Simulation summary

| Formula | Case | Method | Remark | Bond length C-H [Å] | Bond length C-Ga [Å] | Height above the adsorbate-free surface's top heavy atom [Å] |
|---|---|---|---|---|---|---|
| adsorbate-free Ru (0001) facet | C atom (in C2H6Ga; bonded to 3 H and Ga; one of 2 alike) of the adsorbed product of the step GaMe3 → GaMe2* + Me*, adsorption density 0.99 nm⁻² | r2SCAN+rVV10 | the product may have lower forms | 1.09 | 1.98 | 3.4 |